Within optB88-vdW, LiCuO2 (C2/m) (5 GPa) (remark: without LO-TO splitting) is found to have an ω_max(Γ) of 625 cm⁻¹.
Within MACE-MPA-0 (machine-learned potential), TlIn2 (P6/mmm) (remark: without LO-TO splitting) is found to have an ω_max(Γ) of 86 cm⁻¹.
Within DFT-PBEsol, LiRh (P-6m2) (-3% biaxial strain in the (0001) plane) (remark: without LO-TO splitting) is found to have an ω_max(Γ) of 445 cm⁻¹.
ordered Ge0.375Si0.625 (P3m1) (ε_biax = -0.5% in the (0001) plane) was studied in PET-MAD-S 1.6 (machine-learned potential) (remark: without LO-TO splitting), where its ω_max(Γ) equals 490 cm⁻¹.